Task: estimate the PET-OMAD-S (machine-learned potential) result for PbGe [#156].
Answer: volume 26.7 Å3/atom

Q: What does DFT (r2SCAN) give for the neutral niobium vacancy (5-fold site) in Zr2Nb3SiCN3 [#8] (calculated in a cell of 30 atoms)?
A: The average DOS within approximately ±0.4 eV of the Fermi level is 0.330 states/eV per atom.

Task: estimate the DFT (PBEsol) result for a two-dimensional (2D) nanosheet of tetragonal PbO (number of layers: 1) (remark: doubtful: it includes the strain energy of another functional's geometry).
Answer: formation energy per atom -1.10 eV atom⁻¹

Task: estimate the DFT (PBEsol) result for MnCoIn2 [#123].
Answer: magnetic moment per atom 1.00 μB/atom